[HSE] titanyl sulfate [#62], V_O center, 4a site at (0, 0, 0) (remark: further charges may be stable; The perfect crystal gains by a distortion that a defect or a carrier set off in another calculation, so it is probably unstable at 0 K, and these numbers are for the undistorted form): transition level above valence band (+2/+1) = 2.81 eV, transition level below conduction band (+2/+1) = 0.90 eV
[HSE] BaSb₂Se₄ [#14], Sbᵢ center (remark: further charges may be stable): transition level above valence band (+3/+1) = 0.75 eV, transition level below conduction band (+3/+1) = 0.90 eV, transition level above valence band (+1/-1) = 1.00 eV, transition level below conduction band (+1/-1) = 0.64 eV
[HSE] trilithium heptaphosphide [#19], Ge_P center, 4a site at (0.03, 0.94, 0.57) (remark: further charges may be stable): transition level above valence band (0/-1) = 0.45 eV, transition level below conduction band (0/-1) = 2.09 eV
[r2SCAN+rVV10 with HSE06 band edges] ordered Hg₀.₇₅Zn₀.₂₅S [#215], V_Hg center (remark: further charges may be stable): transition level above valence band (+4/+2) = 0.28 eV, transition level below conduction band (+4/+2) = 0.77 eV, transition level above valence band (+2/-2) = 0.49 eV, transition level below conduction band (+2/-2) = 0.56 eV
[r2SCAN+rVV10 with HSE06 band edges] Pr₃Rb₃P₄S₁₆ [#2], Pr_Rb center, 2i site at (0.23, 0.42, 0.65) (remark: further charges may be stable; 4f levels left out): transition level above valence band (+2/0) = 2.05 eV, transition level below conduction band (+2/0) = 1.22 eV
[HSE] Mg₂Si₂AsP₃ [#5], O_P center, Wyckoff 2b, (x, y, z) = (0, 0.72, 0.5): transition level above valence band (+1/0) = 1.16 eV, transition level below conduction band (+1/0) = 0.77 eV, transition level above valence band (0/-1) = 1.41 eV, transition level below conduction band (0/-1) = 0.52 eV
[HSE] SnMgAg₂S₄ [#111], V_S center: transition level above valence band (+2/0) = 0.47 eV, transition level below conduction band (+2/0) = 1.12 eV
[DD-RSH-CAM] ordered Ga₀.₈₇₅Al₀.₁₂₅P [#216], P_Al center: transition level above valence band (+2/+1) = 1.15 eV, transition level below conduction band (+2/+1) = 1.19 eV, transition level above valence band (+1/0) = 1.45 eV, transition level below conduction band (+1/0) = 0.88 eV, transition level above valence band (0/-1) = 2.07 eV, transition level below conduction band (0/-1) = 0.27 eV
[r2SCAN with HSE06 band edges] boron carbide [#8], Cl_C center, 2a site at (0.57, 0, 0.92) (remark: further charges may be stable): transition level above valence band (+3/+2) = 0.67 eV, transition level below conduction band (+3/+2) = 3.13 eV, transition level above valence band (+2/+1) = 1.29 eV, transition level below conduction band (+2/+1) = 2.51 eV, transition level above valence band (+1/0) = 2.21 eV, transition level below conduction band (+1/0) = 1.59 eV
[r²SCAN] α-quartz silica [#154], C_O–Hf_Si (remark: C_O–Hf_Si(+3) has rearranged away from the named sites; C_O–Hf_Si(+3) may not be converged; C_O–Hf_Si(+2) may not be converged; the host may rearrange around C_O–Hf_Si(+2); the host may rearrange around C_O–Hf_Si(+3)): transition level above valence band (+3/+2) = 0.03 eV
[r2SCAN with HSE06 band edges] SnHgCu₂SeS₃ [#8], V_Cu center: transition level above valence band (0/-1) = 0.05 eV, transition level below conduction band (0/-1) = 0.57 eV
[r2SCAN+rVV10 with HSE06 band edges] AlAgSiSe₄ [#82], V_Ag center (remark: further charges may be stable): transition level above valence band (0/-1) = 0.14 eV, transition level below conduction band (0/-1) = 2.80 eV